1. wurtzite aluminum nitride (P6_3mc), O on the N site complexed with O on the N site, q = -1, S = 1/2, approximately C1 symmetry: DD-PBE0 on HSE06 geometries (remark: this charge is never the stable one) net spin magnetization summed over all Al sites 0.68 electrons, net spin magnetization summed over all N sites 0.29 electrons, net spin magnetization summed over all O sites 0.03 electrons
2. α-aluminium oxide (R-3c), Hf on the Al site complexed with N on the O site, q = +1, S = 1/2, approximately C1 symmetry: PBEsol on HSE06 geometries net spin magnetization summed over all Al sites 0.01 electrons, net spin magnetization summed over all Hf sites 0.01 electrons, net spin magnetization summed over all N sites 0.72 electrons, net spin magnetization summed over all O sites 0.25 electrons